Calculated properties

hexagonal Pt5Ni [No. 189], (10-10) surface, film 8.1 angstroms in thickness by r2SCAN meta-GGA -> density of states within about 0.2 eV of the Fermi level 0.970 states/eV per atom, spin polarisation near the Fermi level -51.74 %, largest spin moment on one atom 1.201 μB
rhombohedral Pt2Sn5 [No. 166] by OFR2 -> density of states within about 0.2 eV of the Fermi level 0.379 states/eV per atom
monoclinic Sc3Au2Ga4 [No. 12], (001) surface, film 14.6 angstroms in thickness by HSE06 hybrid DFT -> density of states within about 0.2 eV of the Fermi level 0.317 states/eV per atom
rhombohedral Ag4CuS2 [No. 166], (0001) surface, film 14.2 angstroms in thickness by r2SCAN meta-GGA -> density of states within about 0.2 eV of the Fermi level 0.410 states/eV per atom